Q: What does r2SCAN ΔSCF on r2SCAN+rVV10 geometries give for a surface Cu atom (bonded to 8 Cu, and to N of the adsorbate; 0.1 Å above the adsorbate-free surface's top heavy atom; one of 4 alike) beside intact adsorbed NO on bare Cu(100) (coverage 0.99 per nm²)?
A: The core-level Cu 2p3/2 binding energy (from the Fermi level, calibrated to one measured line) is 932.67 eV, the core-level Cu 2p3/2 binding-energy shift (relative to the substrate's own line) is -0.13 eV, the initial-state part of the Cu 2p3/2 shift (relative to the substrate's own line) is -0.15 eV and the final-state (screening) part of the Cu 2p3/2 shift (relative to the substrate's own line) is 0.02 eV.

Q: What does r2SCAN ΔSCF on r2SCAN+rVV10 geometries give for a surface Cu atom (bonded to O, and to F of the adsorbate; 1.1 Å below the adsorbate-free surface's top heavy atom; one of 4 alike) beside reacted NF3 (split into NO (with O from the slab, with no bond to the surface) and 3 × F (on Cu)) on clean Cu₂O(111) (coverage 0.81 per nm²) (remark: its lab check passed, but had no case like this; another termination may be more stable; the surface is metastable, as it has a lower form; includes a rearrangement of the slab; its calibration, in a metal, may not carry over; other products may be lower; less sure, as electrons probably drifted into a level that the hole pulls down; less sure for a transition metal in a compound)?
A: The core-level Cu 2p3/2 binding energy (from the vacuum level of the adsorbate-free surface, calibrated to one measured line) is 936.73 eV.